DFT results

## ZrHf<sub>5</sub>S<sub>3</sub> (R3, #146)
r2SCAN results
density: 10.23 g/cm³
mean distance to the nearest neighbour: 2.587 Å
lattice constant a: 5.965 Å
lattice constant c: 17.06 Å
mean distance from Zr to its 3 nearest neighbours: 2.603 Å
mean distance from Hf to its 3 nearest neighbours: 2.591 Å

## ordered Hf<sub>2</sub>In<sub>0.5</sub>Ga<sub>0.5</sub>C (C2/m, #12)
r2SCAN results
density: 11.35 g/cm³
mean distance to the nearest neighbour: 2.450 Å
lattice constant a: 29.36 Å
lattice constant b: 3.294 Å
lattice constant c: 5.693 Å
β of the conventional cell: 101.2 °

## AlAuSeS (Cm, #8)
HSE06 results
density: 6.574 g/cm³
mean distance to the nearest neighbour: 2.357 Å
lattice constant a: 6.330 Å
lattice constant b: 10.96 Å
lattice constant c: 7.615 Å
β of the conventional cell: 106.1 °

## Sn<sub>2</sub>CdPbTe<sub>4</sub> (Pmmm, #47)
PBEsol results
density: 7.242 g/cm³
mean distance to the nearest neighbour: 3.078 Å
lattice constant a: 4.415 Å
lattice constant b: 6.289 Å
lattice constant c: 8.814 Å
mean distance from Te to its 6 nearest neighbours: 3.129 Å

## ordered In<sub>0.375</sub>Ga<sub>0.125</sub>Al<sub>0.5</sub>Sb<sub>0.375</sub>As<sub>0.625</sub> (Pm, #6)
HSE06 results
density: 4.818 g/cm³
mean distance to the nearest neighbour: 2.537 Å
lattice constant a: 7.365 Å
lattice constant b: 4.256 Å
lattice constant c: 14.09 Å
β of the conventional cell: 99.88 °

## Cu4CrFeSn2S8 (I-4m2)
r2SCAN results
density: 4.458 g/cm³
mean distance to the nearest neighbour: 2.323 Å
lattice constant a: 7.767 Å
lattice constant c: 10.57 Å
mean distance from Fe to its 4 nearest neighbours: 2.327 Å
mean distance from Cr to its 4 nearest neighbours: 2.371 Å

## Ni<sub>2</sub>Fe<sub>4</sub>Pd (P-1, #2)
r2SCAN results
density: 8.752 g/cm³
mean distance to the nearest neighbour: 2.511 Å
lattice constant a: 4.365 Å
lattice constant b: 4.486 Å
lattice constant c: 4.536 Å
mean distance from Fe to its 12 nearest neighbours: 2.580 Å

## Bi<sub>8</sub>Mg<sub>4</sub>Eu<sub>3</sub>Sr (Amm2, #38)
PBEsol results
density: 8.207 g/cm³
mean distance to the nearest neighbour: 3.149 Å
lattice constant a: 6.480 Å
lattice constant b: 6.480 Å
lattice constant c: 22.29 Å
mean distance from Eu to its 12 nearest neighbours: 3.542 Å